According to r²SCAN, Eu2Cu(SO4)2(TeO3)2 (P-1) has a K_0 of 55 GPa.
At the r2SCAN+U level, Mg2MoO4 (P4122) shows a K_0 of 151 GPa.
According to r²SCAN, Yb4Ru7Sb6 (Im-3m) has a K_0 of 136 GPa.
According to r²SCAN, BaLaON (R3m) has a K_0 of 94 GPa.
According to r²SCAN, BiCrS2 (R-3m) has a K_0 of 77 GPa.
According to r²SCAN, Mg2Ni3Ga intermetallic (P63/mmc) has a K_0 of 126 GPa.
According to r²SCAN, Ni5AuZn6 intermetallic (Cmmm) has a K_0 of 163 GPa.
At the r²SCAN level, La2O2(O2) (Amm2) shows a K_0 of 103 GPa.
According to r²SCAN, yttrium platinum arsenide (Y5Pt2As) (I4/mcm) has a K_0 of 76 GPa.
At the r²SCAN level, HfTiON2 (I4mm) shows a K_0 of 170 GPa.
At the r²SCAN level, Mo5CrGa2 intermetallic (P-4m2) shows a K_0 of 217 GPa.
At the r²SCAN level, Cs2OsF6 (P-3m1) shows a K_0 of 25 GPa.
According to r²SCAN, CaPt4Ga6 intermetallic (P-6m2) has a K_0 of 136 GPa.
According to r²SCAN, VCrGeC (P-3m1) has a K_0 of 172 GPa.
At the r²SCAN level, CeMnNi4 intermetallic (F-43m) shows a K_0 of 146 GPa.
According to r²SCAN, CaIrTeO6 (P-31c) has a K_0 of 113 GPa.
According to r²SCAN, Pd6AgSn intermetallic (P4/mmm) has a K_0 of 162 GPa.
At the r²SCAN level, PdV2O6 (C2/c) shows a K_0 of 59 GPa.
According to r²SCAN, Ta5Nb4V (P4/mmm) has a K_0 of 180 GPa.
At the r2SCAN+rVV10 level, C14H12O5S (P-1) shows a K_0 of 11 GPa.
At the r²SCAN level, Pt2FeGa (I4/mmm) shows a K_0 of 210 GPa.
At the r2SCAN+rVV10 level, Ca3TeSe2 (P-3m1) shows a K_0 of 49 GPa.
According to r²SCAN, Ca3Mg5 intermetallic (Cmmm) has a K_0 of 28 GPa.
According to r2SCAN+rVV10, strontium bismuth aluminum telluride (Sr2BiAlTe5) (Cmc21) has a K_0 of 36 GPa.